Calculated properties

Within r2SCAN+rVV10, CsRbTlBi (Imm2, no. 44) is found to have a reflectance dip wavelength of 630 nm and a reflectance at the dip of 27 %.
Sc3C2Sb (P6_3/mmc, no. 194) was studied in DFT (r2SCAN), where its reflectance dip wavelength equals 690 nm and its reflectance at the dip equals 41 %.
Within DFT (r2SCAN), YRuAl (Pnma, no. 62) is found to have a reflectance dip wavelength of 630 nm and a reflectance at the dip of 58 %.
Ba6UO8 (Fm-3m) was studied in r2SCAN+U, where its reflectance dip wavelength equals 620 nm and its reflectance at the dip equals 4 %.
Y4SbPS2 (P2/m, no. 10) was studied in DFT (r2SCAN), where its reflectance dip wavelength equals 700 nm and its reflectance at the dip equals 19 %.
BaGaSn3 (I4mm) was studied in DFT (r2SCAN), where its reflectance dip wavelength equals 720 nm and its reflectance at the dip equals 58 %.
Within DFT (r2SCAN), Y2InN (R-3m, no. 166) is found to have a reflectance dip wavelength of 740 nm and a reflectance at the dip of 46 %.
CrPt6Al (P4/mmm, no. 123) was studied in DFT (r2SCAN), where its reflectance dip wavelength equals 500 nm and its reflectance at the dip equals 58 %.
Within DFT (r2SCAN), Hf4IrBi2 (I4/mcm, no. 140) is found to have a reflectance dip wavelength of 400 nm and a reflectance at the dip of 40 %.
MgHfPd2Ga2 (P-3m1, no. 164) was studied in DFT (r2SCAN), where its reflectance dip wavelength equals 530 nm and its reflectance at the dip equals 42 %.
Within DFT (r2SCAN), VRhB3 (Cmcm, no. 63) is found to have a reflectance dip wavelength of 510 nm and a reflectance at the dip of 49 %.
YPdPtAl (P-3m1, no. 164) was studied in DFT (r2SCAN), where its reflectance dip wavelength equals 490 nm and its reflectance at the dip equals 37 %.
Zr4Co3Rh (R-3m, no. 166) was studied in DFT (r2SCAN), where its reflectance dip wavelength equals 540 nm and its reflectance at the dip equals 45 %.
Y3Pd4Ge4 (Immm, no. 71) was studied in DFT (r2SCAN), where its reflectance dip wavelength equals 500 nm and its reflectance at the dip equals 44 %.
Ba2NiPt6Si (R-3m, no. 166) was studied in DFT (r2SCAN), where its reflectance dip wavelength equals 580 nm and its reflectance at the dip equals 52 %.
Pt4Cu2In2B (I4/mmm) was studied in DFT (r2SCAN), where its reflectance dip wavelength equals 660 nm and its reflectance at the dip equals 47 %.
HfTiNbAu (P4mm, no. 99) was studied in DFT (r2SCAN), where its reflectance dip wavelength equals 400 nm and its reflectance at the dip equals 47 %.
Within DFT (r2SCAN), ScRuRhIn (Pmmm, no. 47) is found to have a reflectance dip wavelength of 410 nm and a reflectance at the dip of 43 %.
V4Mn3Ga (Pmmm) was studied in DFT (r2SCAN), where its reflectance dip wavelength equals 570 nm and its reflectance at the dip equals 47 %.
Within r2SCAN+rVV10, Y8AsTe4S3 (R-3m, no. 166) is found to have a reflectance dip wavelength of 420 nm and a reflectance at the dip of 22 %.
Y3IrC4 (Immm, no. 71) was studied in DFT (r2SCAN), where its reflectance dip wavelength equals 660 nm and its reflectance at the dip equals 35 %.
Within DFT (r2SCAN), Mg6In5Ga (C2/m, no. 12) is found to have a reflectance dip wavelength of 610 nm and a reflectance at the dip of 63 %.
CsBaHg4 (P6/mmm) was studied in DFT (r2SCAN), where its reflectance dip wavelength equals 460 nm and its reflectance at the dip equals 34 %.
Within DFT (r2SCAN), CeIrGeH (P-6m2, no. 187) is found to have a reflectance dip wavelength of 400 nm and a reflectance at the dip of 34 %.
Within DFT (r2SCAN), Rh5SnSi (P4/mmm) is found to have a reflectance dip wavelength of 530 nm and a reflectance at the dip of 55 %.
Within DFT (r2SCAN), LaYPtAg (F-43m, no. 216) is found to have a reflectance dip wavelength of 580 nm and a reflectance at the dip of 35 %.
Zr2AuIn (I4/mmm, no. 139) was studied in DFT (r2SCAN), where its reflectance dip wavelength equals 570 nm and its reflectance at the dip equals 41 %.
BaAg3In3 (Pmmn, no. 59) was studied in DFT (r2SCAN), where its reflectance dip wavelength equals 520 nm and its reflectance at the dip equals 59 %.
Within DFT (r2SCAN), Hf3O (R-3c, no. 167) is found to have a reflectance dip wavelength of 540 nm and a reflectance at the dip of 45 %.
Within DFT (r2SCAN), ThCu2In (P6_3/mmc, no. 194) is found to have a reflectance dip wavelength of 520 nm and a reflectance at the dip of 50 %.
Within DFT (r2SCAN), Sc4Zn3Sn (R-3m, no. 166) is found to have a reflectance dip wavelength of 440 nm and a reflectance at the dip of 46 %.
Sc2GaAl3 (Fmmm, no. 69) was studied in DFT (r2SCAN), where its reflectance dip wavelength equals 500 nm and its reflectance at the dip equals 48 %.